Computed values

Formula & System & Theory & Remark & Result \\
\hline
polar Pca2₁ HfO2 containing Ca on 3.12% of cation sites together with compensating O-site vacancies on 1.56% of O sites & (001) film at 0% biaxial strain, one quasi-random Hf31CaO63 cell, single domain, axis 1 the long one and 3 along the polarization as counted from fluorite & r²SCAN & not checked against measurements & elastic stiffness coefficient c11 (Voigt notation) 373 GPa; elastic stiffness coefficient c22 (Voigt notation) 399 GPa; elastic stiffness coefficient c33 (Voigt notation) 398 GPa; elastic stiffness coefficient c23 (Voigt notation) 130 GPa; elastic stiffness coefficient c13 (Voigt notation) 111 GPa; elastic stiffness coefficient c12 (Voigt notation) 144 GPa \\
free pair of neutral helium and magnesium atoms & lowest electronic state found, relative to the separate atoms & scalar-relativistic PBE0 & not checked against measurements & E_int at R = 3.25 Å 0.033 eV \\
gaseous GeCl2I2 & name: dichlorodiiodogermane & ωB97M-V//ωB97X-D3(BJ) & - & energy change of the cation on relaxation from the neutral geometry -0.52 eV; anion relaxation energy (E_relaxed − E_neutral geometry) -1.07 eV \\
the aqueous equilibrium [SiO(OH)3]⁻ + H4SiO4 ⇌ [Si(H2SiO4)(OH)3]⁻ + H2O & ligand, in any protonation state: silicate & r2SCAN-D4/SMD//B3LYP-D4 with 12 explicit outer waters & not checked against measurements, and ωB97M-V/SMD's mean absolute error on binding constants is 1.8 log units & logarithm of the equilibrium constant (log_10 K) at 25 °C 1.8 \\
the reaction SiH4* → SiH3* + H* on Si-terminated C54-TiSi2(111) precovered with 7.3 Cl per nm² & 1.36 nm² cell & harmonic transition-state theory on rev-vdW-DF2 & this method missed its lab check on clean surfaces' barriers; the layer has a lower arrangement that the search missed; the surface itself rearranges; counts from the reactant's rearranged layer; the top may be too high, as its layer is in a higher form than the reactant's; may include a further rebuilding of the surface; any barrier to entering the layer is left out & base-10 logarithm of the reaction probability per incident gas molecule at 300 °C, if not blocked by the layer -5.5 \\
clean W(110) vs. amorphous SiO2 with 4.1 OH/nm² & initial uptake of HfCl4 after the inhibitor 1,3-dimethylimidazol-2-ylidene (100 Pa; a layer with a one-molecule gap in each cell wherever it stays, which leaves SiO2 with none), precursor at 10 Pa & transition-state theory on rev-vdW-DF2//r2SCAN+rVV10 (no better than guessing on published processes) & this method missed its lab check on sticking probabilities; first steps on ideal surfaces, not a film's selectivity; one patch of a glass that a learned potential made; the slab has a lower form; this approach missed its lab check on selectivity; uptake on SiO2 may be too high; uptake on W(110) may be too high & log10(R_W(110)/R_SiO2) for uptake at 150 °C 0.1; log10(R_W(110)/R_SiO2) for uptake at 250 °C 0.4; log10(R_W(110)/R_SiO2) for uptake at 350 °C 0.3 \\
rutile TiO2 with 1 Si for Ti in 8 formula units & (110) film clamped to the lattice of RuO2, space group P1, the ideal rutile cell's axes a ≤ b, single domain at 0 K and fixed strain & LDA & the same calculation in r2SCAN+rVV10 missed its lab check; for one orientation of the dopants; seems to include a switch that may be irreversible; the cell is polar, so this may be a frozen ferroelectric's response; r2SCAN+rVV10 missed a lab check of how strain shifts anatase's soft mode; undoped rutile TiO2 comes out much too soft & out-of-plane ΔP at 1 MV/cm (softer polarity) 13.35 μC/cm²; volumetric energy storage density (ESD) at 1 MV/cm across the film thickness in the softer bias polarity 6.13 J/cm³ \\
removal of one fluorine atom from an isolated AsF5 molecule to leave AsF4 & - & PBE0-D3(BJ)//ωB97X-D3(BJ) & not checked against measurements & dissociation energy at 0 K 4.08 eV \\